Relaxed structures from a DFT study of (2,4-dimethylpentadienyl)(ethylcyclopentadienyl)ruthenium adsorbed on hydroxylated monoclinic ZrO2(-111), with 4.5 bridging OH per nm²

They can include metastable forms and reference structures, such as a clean host or a free molecule. Learned potentials proposed many of the starting structures, and made any amorphous part.

A slab (C14H32O78RuZr36), relaxed in r2SCAN+rVV10 with the first 45 atoms held:
161
Lattice="11.9703 0 0 -4.9808 11.1149 0 0 0 34" pbc="T T F"
H 0.136 2.003 5.001
H 6.455 5.707 5.001
H 0.808 9.414 5
H 7.439 2.711 5.131
H 1.79 6.416 5.131
H -3.862 10.115 5.135
O -0.314 2.757 5.399
O 6.005 6.461 5.4
O 0.357 10.167 5.4
O 7.946 3.331 5.665
O 2.297 7.037 5.664
O -3.355 10.739 5.665
O 10.665 0.424 6.316
O 5.014 4.129 6.315
O -0.636 7.834 6.316
O 4.149 0.677 6.63
O 8.146 0.699 6.563
Zr 9.684 2.355 6.648
O -1.501 4.382 6.631
O 2.496 4.404 6.561
Zr 4.033 6.059 6.648
O -3.155 8.109 6.562
O 4.819 8.087 6.63
Zr -1.617 9.764 6.647
Zr 3.741 2.632 7.046
Zr -1.91 6.337 7.046
Zr 4.411 10.042 7.046
Zr 6.226 0.108 7.101
Zr 0.575 3.813 7.1
Zr 6.894 7.518 7.101
O 1.75 2.014 7.175
O 8.07 5.719 7.178
O 2.42 9.424 7.178
Zr 0.501 0.4 7.405
Zr 6.821 4.106 7.405
Zr 1.17 7.811 7.405
O 5.89 2.14 7.743
O 0.24 5.845 7.743
O 6.559 9.55 7.743
O -0.659 2.231 8.026
O 5.661 5.936 8.027
O 0.011 9.641 8.027
O 8.57 3.07 8.241
O 2.919 6.775 8.241
O -2.731 10.48 8.24
O 3.798 3.009 8.989
O -1.852 6.721 8.986
O 4.466 10.424 8.993
O 6.691 0.197 9.324
O 1.037 3.898 9.315
O 7.351 7.61 9.318
O 0.242 0.317 9.545
O 6.561 4.017 9.545
O 0.912 7.725 9.547
Zr 5.564 2.029 9.845
Zr -0.087 5.734 9.844
Zr 6.223 9.447 9.856
O 4.249 0.463 10.01
O -1.405 4.17 10.004
O 4.913 7.874 10.018
Zr -0.282 2.34 10.168
Zr 6.036 6.045 10.165
Zr 0.39 9.752 10.171
Zr 8.62 3.56 10.257
Zr 2.967 7.257 10.263
Zr -2.679 10.966 10.258
O 9.742 1.731 10.419
O 4.09 5.426 10.413
O -1.556 9.136 10.42
Zr 8.437 0.156 10.602
Zr 2.775 3.861 10.586
Zr -2.876 7.57 10.579
O 1.78 1.872 10.884
O 8.094 5.586 10.873
O 2.447 9.282 10.889
O 7.306 1.995 11.119
O 1.648 5.692 11.112
O -3.995 9.409 11.107
O 4.544 2.88 11.445
O -1.112 6.582 11.439
O 5.212 10.298 11.461
O -0.209 2.856 12.185
O 6.088 6.522 12.19
O 0.44 10.246 12.198
O 8.985 3.686 12.387
O 3.336 7.343 12.391
O -2.304 11.074 12.397
O 8.087 0.043 12.711
O 2.449 3.751 12.694
O -3.204 7.458 12.682
Zr 1.528 1.778 13.019
Zr 7.842 5.49 13.015
Zr 2.195 9.182 13.022
O 0.268 0.184 13.266
Zr 7.764 2.09 13.313
O 6.589 3.885 13.274
Zr 2.116 5.785 13.331
O 0.935 7.582 13.258
Zr -3.538 9.496 13.312
Zr 4.599 3.256 13.385
Zr -1.052 6.967 13.376
Zr 5.262 10.672 13.428
O 9.842 1.553 13.71
Zr -1.354 3.556 13.763
O 4.187 5.214 13.813
Zr 4.97 7.242 13.777
O -1.463 8.924 13.797
O 6.52 8.877 13.809
Zr -0.678 10.946 13.79
O 5.841 1.49 13.872
O 0.191 5.195 13.872
O 3.319 1.757 14.125
O -2.331 5.474 14.118
O 3.994 9.14 14.085
O 0.379 2.565 14.773
O 6.717 6.283 14.768
O 1.068 9.968 14.769
O 8.668 3.125 15.033
O 2.989 6.842 15.041
O -2.665 10.532 15.043
H 7.233 6.96 15.218
H 0.883 3.229 15.257
H 1.601 10.595 15.271
H 1.873 0.178 15.437
H 8.219 3.874 15.442
H 2.538 7.606 15.42
H 11.297 0.69 15.711
C 5.682 11.07 16.197
H 8.689 1.03 16.301
C 9.271 0.152 16.543
H 7.075 9.372 16.617
C 6.088 9.799 16.722
H 1.324 1.683 17.213
H 4.393 7.151 17.286
C 3.88 10.11 17.267
H 6.856 7.03 17.438
C 4.968 9.191 17.363
H -0.743 2.704 17.711
H 2.898 9.948 17.69
C 4.909 7.828 17.98
H 1.971 0.332 18.163
C 1.489 1.31 18.227
Ru 10.482 0.071 18.344
C 6.271 7.248 18.335
C -0.898 2.121 18.616
H 2.182 2.001 18.717
H 6.164 6.31 18.881
H 4.276 7.873 18.872
H 6.845 7.943 18.95
C 0.184 1.259 18.974
H 10.491 2.637 19.366
C -0.004 0.221 19.937
H -4.144 10.663 20.086
C 9.505 0.507 20.218
H 9.42 1.569 20.401
C 5.735 10.907 20.479
H 3.617 11.076 20.467
H 4.784 9.048 20.974
H 6.554 8.966 20.996
C 5.695 9.598 21.218
H 5.679 9.783 22.297

A slab (C14H32O78RuZr36), relaxed in r2SCAN+rVV10 with the first 45 atoms held:
161
Lattice="11.9703 0 0 -4.9808 11.1149 0 0 0 34" pbc="T T F"
H 0.136 2.003 5.001
H 6.455 5.707 5.001
H 0.808 9.414 5
H 7.439 2.711 5.131
H 1.79 6.416 5.131
H -3.862 10.115 5.135
O -0.314 2.757 5.399
O 6.005 6.461 5.4
O 0.357 10.167 5.4
O 7.946 3.331 5.665
O 2.297 7.037 5.664
O -3.355 10.739 5.665
O 10.665 0.424 6.316
O 5.014 4.129 6.315
O -0.636 7.834 6.316
O 4.149 0.677 6.63
O 8.146 0.699 6.563
Zr 9.684 2.355 6.648
O -1.501 4.382 6.631
O 2.496 4.404 6.561
Zr 4.033 6.059 6.648
O -3.155 8.109 6.562
O 4.819 8.087 6.63
Zr -1.617 9.764 6.647
Zr 3.741 2.632 7.046
Zr -1.91 6.337 7.046
Zr 4.411 10.042 7.046
Zr 6.226 0.108 7.101
Zr 0.575 3.813 7.1
Zr 6.894 7.518 7.101
O 1.75 2.014 7.175
O 8.07 5.719 7.178
O 2.42 9.424 7.178
Zr 0.501 0.4 7.405
Zr 6.821 4.106 7.405
Zr 1.17 7.811 7.405
O 5.89 2.14 7.743
O 0.24 5.845 7.743
O 6.559 9.55 7.743
O -0.659 2.231 8.026
O 5.661 5.936 8.027
O 0.011 9.641 8.027
O 8.57 3.07 8.241
O 2.919 6.775 8.241
O -2.731 10.48 8.24
O 3.797 3.01 8.989
O -1.853 6.72 8.986
O 4.467 10.423 8.994
O 6.691 0.197 9.324
O 1.036 3.898 9.313
O 7.352 7.611 9.319
O 0.242 0.316 9.545
O 6.561 4.018 9.546
O 0.911 7.724 9.547
Zr 5.564 2.029 9.844
Zr -0.088 5.734 9.843
Zr 6.224 9.446 9.855
O 4.247 0.464 10.006
O -1.405 4.17 10.005
O 4.914 7.874 10.018
Zr -0.283 2.34 10.167
Zr 6.036 6.047 10.168
Zr 0.389 9.751 10.168
Zr 8.62 3.561 10.258
Zr 2.967 7.256 10.263
Zr -2.68 10.968 10.259
O 9.742 1.73 10.42
O 4.092 5.426 10.415
O -1.558 9.137 10.418
Zr 8.436 0.156 10.601
Zr 2.774 3.861 10.585
Zr -2.877 7.571 10.581
O 1.777 1.874 10.884
O 8.092 5.586 10.877
O 2.451 9.281 10.886
O 7.307 1.996 11.117
O 1.647 5.691 11.11
O -3.998 9.409 11.114
O 4.542 2.878 11.443
O -1.114 6.581 11.439
O 5.218 10.3 11.465
O -0.211 2.852 12.189
O 6.091 6.535 12.197
O 0.442 10.245 12.188
O 8.99 3.685 12.389
O 3.335 7.339 12.39
O -2.306 11.077 12.391
O 8.088 0.044 12.708
O 2.448 3.752 12.692
O -3.207 7.459 12.683
Zr 1.527 1.78 13.022
Zr 7.844 5.493 13.02
Zr 2.195 9.178 13.016
O 0.27 0.183 13.284
Zr 7.767 2.091 13.307
O 6.59 3.885 13.264
Zr 2.118 5.786 13.331
O 0.936 7.58 13.257
Zr -3.534 9.496 13.316
Zr 4.601 3.258 13.382
Zr -1.051 6.964 13.376
Zr 5.266 10.672 13.426
O 9.842 1.55 13.725
Zr -1.349 3.555 13.768
O 4.188 5.213 13.808
Zr 4.97 7.239 13.79
O -1.461 8.921 13.785
Zr -0.676 10.951 13.783
O 5.846 1.492 13.871
O 0.191 5.192 13.87
O 6.526 8.897 13.869
O 3.322 1.764 14.12
O -2.331 5.474 14.122
O 3.998 9.135 14.069
O 0.374 2.556 14.78
O 6.714 6.27 14.771
O 1.057 9.966 14.755
O 8.662 3.13 15.038
O 3.002 6.843 15.037
O -2.618 10.551 15.018
H 1.593 10.598 15.247
H 0.878 3.2 15.289
H 7.222 6.909 15.283
H 1.929 0.203 15.407
H 8.208 3.885 15.431
H 2.567 7.609 15.431
H 11 0.766 16.004
H 8.338 0.903 15.996
C 10.336 0.009 16.41
C 8.905 0.076 16.404
H 7.524 9.105 16.411
C 3.412 10.067 17.115
C 5.741 9.96 17.151
H 1.03 0.343 17.323
H 2.372 9.812 17.257
H 10.47 3.283 17.38
C 7.138 9.473 17.37
C 4.542 9.312 17.577
H -2.843 10.19 17.858
C -3.876 10.535 17.904
H 8.288 2.703 18.028
H 4.497 8.388 18.136
H 7.114 8.617 18.052
H -0.061 2.717 18.25
C -1.071 3.114 18.37
Ru 9.513 0.2 18.496
C 8.613 2.125 18.889
H -1.003 4.085 18.87
H -4.125 10.788 18.934
C 10.014 2.182 19.155
H 7.886 2.088 19.687
H -0.255 1.322 20.135
C 10.634 1.255 20.052
C 3.653 10.939 20.421
C 10.03 0.083 20.594
H 3.349 9.92 20.648
H 7.888 0.558 20.693
H 6.976 10.246 20.904
H 5.579 9.159 20.995
C 5.939 10.163 21.228
H 5.916 10.269 22.317
